Calculated properties

formation of Cl⁺ and PbO by cleavage of the rearranged molecular ion PbOCl⁺ in the gas phase / ωB97M-V//ωB97X-D3(BJ) (remark: not checked against measurements; unsure, as CCSD(T) disagrees) / dissociation energy at 0 K 6.71 eV